{"formula": "tin monocarbide", "sg": "P63mc", "case": "+1.6% [11-20] uniaxial strain", "xc": "DFT-PBEsol", "mh* (harmonic average over directions) [m_0]": 0.209, "strain energy [meV atom⁻¹]": 2.715, "uniaxial stress σ (positive in tension) [GPa]": 3.613}
{"formula": "diindium trisulfide", "sg": "Cc", "case": "-1.5% [010] uniaxial strain", "xc": "DFT-PBEsol", "mh* (harmonic average over directions) [m_0]": 0.648, "strain energy [meV atom⁻¹]": 0.455, "uniaxial stress σ (positive in tension) [GPa]": -0.361}
{"formula": "pyrite-type N2Si", "xc": "DFT-PBEsol", "remark": "doubtful", "mh* (harmonic average over directions) [m_0]": 0.703}
{"formula": "B2InO6Tl", "sg": "R-3", "xc": "DFT-PBEsol", "mh* (harmonic average over directions) [m_0]": 1.447}
{"formula": "GdKSSe", "sg": "P2/m", "xc": "LDA+U+SOC", "mh* (harmonic average over directions) [m_0]": 0.410, "largest atomic spin magnetic moment [Bohr magnetons]": 6.833, "maximum magnitude of the site-projected orbital moment [Bohr magnetons]": 0.013}
{"formula": "monoclinic zirconium(IV) oxide", "sg": "P21/c", "case": "sheared by +3% between the [010] and [100] axes", "xc": "LAK", "remark": "doubtful", "mh* (harmonic average over directions) [m_0]": 2.590}
{"formula": "AlGaN2", "sg": "P3m1", "case": "+1.2% [0001] uniaxial strain", "xc": "SCAN", "mh* (harmonic average over directions) [m_0]": 0.605, "strain energy [meV atom⁻¹]": 1.714, "uniaxial stress σ (positive in tension) [GPa]": 4.425}
{"formula": "Cd3Zn2STe4", "sg": "Cm", "case": "at 1 GPa", "xc": "GLLB-SC", "mh* (harmonic average over directions) [m_0]": 0.234}
{"formula": "Cu2GeS2Te2Zn", "sg": "C2", "xc": "HLE17", "mh* (harmonic average over directions) [m_0]": 0.398}
{"formula": "C12H12O4", "sg": "C2/m", "case": "under 4.5 GPa", "xc": "r2SCAN+D3(BJ)", "remark": "doubtful", "mh* (harmonic average over directions) [m_0]": 1.310}
{"formula": "C8H6Se2", "sg": "P21/c", "case": "at 4 GPa", "xc": "rVV10", "mh* (harmonic average over directions) [m_0]": 1.528}
{"formula": "GaGeKO4", "sg": "I-4", "case": "-1% [110] uniaxial strain", "xc": "DFT-r2SCAN", "remark": "doubtful", "mh* (harmonic average over directions) [m_0]": 4.190}
{"formula": "HgMgTe3Zn", "sg": "Imm2", "xc": "vdW-DF-C09", "mh* (harmonic average over directions) [m_0]": 0.195}
{"formula": "Rb2MgCdF6", "sg": "Fm-3m", "case": "+2% biaxial strain in the (001) plane", "xc": "HLE16", "remark": "doubtful", "mh* (harmonic average over directions) [m_0]": 4.880}
{"formula": "CaMo2O8Sr", "sg": "I-4", "xc": "DFT-PBEsol", "remark": "doubtful", "mh* (harmonic average over directions) [m_0]": 2.260}
{"formula": "CFN", "sg": "Pmmn", "xc": "r2SCAN+D3(BJ)", "mh* (harmonic average over directions) [m_0]": 2.607}
{"formula": "Mg3Al2Se6", "sg": "R3", "xc": "DFT-r2SCAN", "mh* (harmonic average over directions) [m_0]": 1.568, "polycrystalline shear modulus in the Voigt-Reuss-Hill approximation [GPa]": 17.63, "Young's modulus (Voigt–Reuss–Hill average) [GPa]": 45.56, "elastic constant C11 [GPa]": 56.84, "elastic constant C12 [GPa]": 23.70}
{"formula": "KNbO3", "sg": "Amm2", "case": "at 2.5 GPa", "xc": "DFT-r2SCAN", "remark": "doubtful", "mh* (harmonic average over directions) [m_0]": 1.593}
{"formula": "SSeTe2Zn4", "sg": "Cm", "case": "+1.6% strain along the [001] axis, no transverse cell relaxation", "xc": "DFT-PBEsol", "mh* (harmonic average over directions) [m_0]": 0.240, "strain energy [meV atom⁻¹]": 1.573, "uniaxial stress σ (positive in tension) [GPa]": 1.464}
{"formula": "C6H6In2F2Se4", "sg": "P-1", "case": "under 1 GPa", "xc": "rVV10", "remark": "doubtful", "mh* (harmonic average over directions) [m_0]": 2.329}
{"formula": "AsBi2S6SbSe2", "sg": "P1", "case": "in the unit cell of In2SbAsS6Se2", "xc": "DFT-PBEsol", "mh* (harmonic average over directions) [m_0]": 0.522}
{"formula": "Cs2BaCd2Se4", "sg": "C2/m", "xc": "vdW-DF-cx", "remark": "doubtful", "mh* (harmonic average over directions) [m_0]": 1.151}
{"formula": "ClH3Pb", "sg": "Cmc21", "case": "under 1 GPa", "xc": "DFT (LDA)", "mh* (harmonic average over directions) [m_0]": 1.299}
{"formula": "C8H16N2O8S2", "sg": "P-1", "case": "under 3 GPa", "xc": "rVV10", "remark": "doubtful: the cell isn't fully relaxed", "mh* (harmonic average over directions) [m_0]": 6.462}